[GGA-PBEsol] Mg3PSb in P3m1: wavenumber of the lowest-lying optical phonon at the Brillouin zone centre (negative if imaginary) = 108.7 cm⁻¹